LaYAl2O6 (R32, #155) by SCAN (remark: doubtful: it includes the strain energy of another functional's geometry) → formation energy -3.71 eV/atom
ZrSn2SiO8 (P3m1, #156) by PBEsol → formation energy -2.09 eV/atom
CaC2 (P-1, #2), relaxed from P-1 polymorph 1 by r²SCAN (remark: doubtful: it includes the strain energy of another functional's geometry) → formation energy -0.20 eV/atom [expt.: CaC2 (α): formation enthalpy = -62.8 kJ/mol (298 K)]
Ag2TiWO6 (R3, #146) by PBEsol (remark: doubtful: it includes the strain energy of another functional's geometry) → formation energy -1.74 eV/atom
Sr2RuSnO6 (P4/mmm, #123) by MACE-MPA-0 (machine-learned potential) → formation energy -2.09 eV/atom
VP2 (C2/m, #12) by rVV10 (remark: doubtful: it includes the strain energy of another functional's geometry) → formation energy -0.50 eV/atom
La5Bi3 (P63/mcm, #193) by PET-OMAD-S (machine-learned potential) → formation energy -0.77 eV/atom
Mg4ReGa (F-43m, #216) by MACE-MPA-0 (machine-learned potential) → formation energy 0.57 eV/atom
Pb3GeSn2 (Imm2, #44) by r²SCAN → formation energy 0.16 eV/atom
SrNi6B4 (P-3m1, #164) by PBE → formation energy -0.28 eV/atom
Ru2PtNi (P-6m2) by vdW-DF2 → formation energy 0.15 eV/atom
Ta2AsP (Imm2, #44) by PET-OMAD-S (machine-learned potential) → formation energy -0.81 eV/atom